DFT results

Calculations on an O atom (bonded to 1 In, 1 Ga and 2 Zn; 3.93 Å from the defect) at an O vacancy (charge 0; the missing O was bonded to 1 In and 2 Ga; nearest metals Ga at 1.9 Å, In at 2.2 Å, Ga at 3.0 Å, In at 3.0 Å and Zn at 3.5 Å) in InGaZnO4 in the amorphous state with r2SCAN (remark: such values missed their lab check; a learned potential made the glass; includes a lasting rearrangement of the glass) yield a nuclear quadrupole coupling constant C_Q of ¹⁷O of -2.22 MHz and an asymmetry ηQ of the quadrupole coupling tensor of 0.43.